Calculated properties

When a kink in a densely packed, square-faceted step of type A on the (111) facet of Ir (space group Fm-3m, #225) (unreconstructed (15 13 23) stepped surface with a kink every 12.2 Å and 8.9 Å terraces, averaged across the Ir atoms having 10 neighbors inside a 3.25 Å radius) is calculated with DFT (PBEsol), the outward displacement from the bulk site (normal to the vicinal surface) is 0.06 Å, the mean change in its bond lengths from the bulk is 0.1 % and the centre of its occupied d states (relative to the Fermi level) is -3.27 eV. We ran r2SCAN meta-GGA on the (100) surface of TiAl3 (space group I4/mmm, #139) (D022 structure, 15.3 Å slab, relaxed in the 1×1 cell, cut between atomic planes 1.91 Å apart, with Ti and Al outermost on both sides, for the outermost Al atom) (remark: r2SCAN probably overstates the clean faces' magnetism) and found that its outward displacement from the bulk site is 0.03 Å, its lateral displacement from the bulk site is 0.02 Å, its Bader charge is -0.38 e and its shortest Al-Al distance is 2.704 Å. When the (100) surface of CoSi (space group P213, #198) (B20 structure, 17.5 Å slab, relaxed in the 1×1 cell, cut between atomic planes 1.28 Å apart, with Co and Si outermost on both sides, for the Si atom 0.60 Å below the outermost atom) is calculated with r2SCAN meta-GGA (remark: r2SCAN probably overstates the clean faces' magnetism), the outward displacement from the bulk site is 0.21 Å, the lateral displacement from the bulk site is 0.07 Å, the Bader charge is 0.46 e, the shortest Si-Co distance is 2.264 Å and the atomic magnetic moment is 0.01 μB. We ran DFT (PBEsol) on the step edge parallel to [010] between (100) terraces of Pt (space group Fm-3m, #225) (vicinal (301), 5.9 Å terraces, step height 1 ML, no reconstruction, Pt site with CN = 9 for r_cut = 3.32 Å) and found that its outward displacement from the bulk site (normal to the vicinal surface) is 0.09 Å, its mean change in its bond lengths from the bulk is -0.1 % and its centre of its occupied d states (relative to the Fermi level) is -2.72 eV. We ran r2SCAN meta-GGA on the (10-10) surface of Pd2Al3 (space group P-3m1, #164) (D513 structure, 18.2 Å slab, relaxed in the 1×1 cell, cut between atomic planes 1.22 Å apart, with Al outermost on one side and Pd and Al on the other, on the side cut with Pd and Al outermost, for the Pd atom 1.06 Å below the outermost atom) and found that its outward displacement from the bulk site is -0.01 Å, its lateral displacement from the bulk site is 0.03 Å, its Bader charge is -2.37 e and its shortest Pd-Al distance is 2.508 Å. We ran r2SCAN meta-GGA on the (11-20) surface of Zn (space group P63/mmc, #194) (15.7 Å slab, relaxed in a 1×1 cell, cleaved between atomic planes 1.30 Å apart, one of the two faces, Zn atom 0.91 Å below the topmost atom) (remark: may depend on the slab's thickness) and found that its outward displacement from the bulk site (the lower of its 2 distinct values) is 0.15 Å, its outward displacement from the bulk site (the higher of its 2 distinct values) is 0.16 Å, its lateral displacement from the bulk site (the lower of its 2 distinct values) is 0.46 Å, its lateral displacement from the bulk site (the higher of its 2 distinct values) is 0.50 Å, its Bader charge is -0.01 e and its shortest Zn-Zn distance is 2.474 Å. We ran r2SCAN meta-GGA on the (111) surface of AlN (space group F-43m, #216) (relaxed 1×1 slab with Al and N terminations, thickness 20.2 Å, interlayer spacing at the cut 1.89 Å, outermost Al of the Al-terminated surface) (remark: may depend on the slab's thickness) and found that its outward displacement from the bulk site is 0.00 Å, its lateral displacement from the bulk site is 1.78 Å, its Bader charge is 1.99 e, its shortest Al-N distance is 1.888 Å and its atomic magnetic moment is 0.02 μB. We ran r2SCAN meta-GGA on the (01-12) surface of Sc (space group P63/mmc, #194) (15.4 Å slab model cleaved across an interlayer gap of 1.29 Å, relaxed with (1×1) periodicity, Sc atom nearest the vacuum) (remark: a lower, probably false magnetic state was set aside) and found that its outward displacement from the bulk site is -0.19 Å, its lateral displacement from the bulk site is 0.21 Å and its shortest Sc-Sc distance is 3.103 Å.